compound  space group  case  theory  remark  result
iron monoboride (FeB)  Cmcm, no. 63  Ni replacing Fe (Ni_{Fe}), substituted fraction x = 1/12  LDA  doubtful: the result may owe much to the strain of another method's geometry  cell spin magnetic moment 17.23 Bohr magnetons; max. atomic spin moment ms 1.750 Bohr magnetons
LiCrBr4  -  neutral Cr-on-Li antisite in a sheet, 36-atom cell  HISS  -  cell spin magnetic moment 23 Bohr magnetons; max. atomic spin moment ms 3.724 Bohr magnetons
copper aluminum ditelluride (CuAlTe2)  I-42d, no. 122  Ni replacing Cu (Ni_{Cu}), substituted fraction x = 1/8  PBEsol  doubtful: the moment doesn't fit the electron count, so bands are partly filled on this k-mesh  cell spin magnetic moment 0.822 Bohr magnetons; max. atomic spin moment ms 0.482 Bohr magnetons
Cu2CdSiSe2Te2  C2  Bi substituting for Si, 1 in 5  HSE06  doubtful  cell spin magnetic moment 1 Bohr magnetons
CrHfCN  P4/mmm  P substituting for C, 1 in 8  HSE06  -  cell spin magnetic moment 0.001 Bohr magnetons; max. atomic spin moment ms 2.853 Bohr magnetons
RbNbAsO5Cl  P4/nmm, no. 129  neutral vacant O site (Va_{O}) (1-fold site), 36-site supercell  r2SCAN+rVV10  -  cell spin magnetic moment 2 Bohr magnetons; max. atomic spin moment ms 1.113 Bohr magnetons
HBiSe2O6  Cmc21  neutral Bi-on-Se antisite (site 2 of 2), 60-atom cell  rVV10  -  cell spin magnetic moment 1 Bohr magnetons; max. atomic spin moment ms 0.144 Bohr magnetons
tetragonal lead titanate  -  Ge replacing O (Ge_{O}) (1-fold site), substituted fraction x = 1/18  r2SCAN+rVV10  -  cell spin magnetic moment 2 Bohr magnetons; max. atomic spin moment ms 0.484 Bohr magnetons